Calculated properties

According to HSE06, CdPb4S5 (I4/mmm) has a computed band-gap energy of 1.2 eV.
At the HSE06 level, AgAlPbSe4 (I-4) shows a computed band-gap energy of 1.3 eV.
At the HSE06 level, Sn5C4O (Immm) (-1.5% biaxial strain in the (001) plane) shows a computed band-gap energy of 0.0 eV.
According to LDA, Cr2TaHfC4 (P2/m) (remark: not the ground state) has a computed band-gap energy of 0.0 eV.
According to GFN1-xTB (tight binding), ordered TiSe0.75S0.25 (C2) has a computed band-gap energy of 0.0 eV.
At the PBEsol+DMFT level, cubic perovskite cesium manganese chloride (-3% biaxial strain in the (001) plane) shows a computed band-gap energy of 4.3 eV.
At the HSE06 level, NaAuTe2 (C2/m) (+2% biaxial strain in the (001) plane, other dimensions held) shows a computed band-gap energy of 0.0 eV.
According to RS-DDH, Sr3Al3Si2SbO14 (P321) (+0.75% biaxial strain in the (0001) plane) has a computed band-gap energy of 7.4 eV.
According to v2-sregTM, Au6CuAl2 (C2/m) (+3.6% biaxial strain in the (001) plane) has a computed band-gap energy of 0.0 eV.
At the LDA level, TaPt2 (Fd-3m) (on the lattice of TaCo2) shows a computed band-gap energy of 0.0 eV.
At the HSE06 level, tin ditelluride (P-6m2) shows a computed band-gap energy of 0.0 eV.
According to HSE06, germanium monoxide (Cmce) has a computed band-gap energy of 2.9 eV.
At the LDA level, PdAl (P2_13) shows a computed band-gap energy of 0.0 eV.
At the DD-RSH-CAM level, Al8C2S7O (Cm) (-0.75% biaxial strain in the (010) plane) shows a computed band-gap energy of 3.5 eV.
According to HSE06, MoSbO5 (C2/c) (at 4 GPa) has a computed band-gap energy of 0.0 eV.
According to TASK, AgNi3Au3In3 (P3m1) has a computed band-gap energy of 0.0 eV.
At the GW (G0W0@PBEsol) level, Ba2SbTaO6 (R-3) (at 6 GPa) shows a computed band-gap energy of 2.4 eV.
According to HSE06, K3TaSeTe3 (Cmc2_1) (Cm order with 39% unlike pairs) has a computed band-gap energy of 2.2 eV.
According to QSGW, cubic perovskite GeTiO3 has a computed band-gap energy of 3.4 eV.
When NbO2 (I41/a) at ambient pressure is measured, the band gap is 0.88 eV. According to CAM-B3LYP, α-niobium dioxide (I4_1/a) (at 6 GPa) has a computed band-gap energy of 4.4 eV.
At the OFR2 level, iron oxyfluoride (P4_12_12) (remark: not the ground state) shows a computed band-gap energy of 0.0 eV.
At the PBEsol level, Rh2Al2Sn (P-3m1) shows a computed band-gap energy of 0.0 eV.
At the HISS level, Ta5Pd (C2/m) shows a computed band-gap energy of 0.0 eV.
At the PBEsol level, B6As5Sb (Pm) (-3% biaxial strain in the (100) plane) shows a computed band-gap energy of 0.4 eV.